First-principles data

When gaseous ScI2(OH) (name: hydroxodiiodoscandium) is calculated with ωB97M-V//ωB97X-D3(BJ), the Sc 3d share of the extra electron's orbital in the relaxed anion is 60 %, the Sc 4s share of the extra electron's orbital in the relaxed anion is 22 %, the share of the extra electron's orbital in the relaxed anion that lies outside the free atoms' occupied shells is 17 % and the root-mean-square radius of the extra electron's orbital in the relaxed anion is 1.6 Å.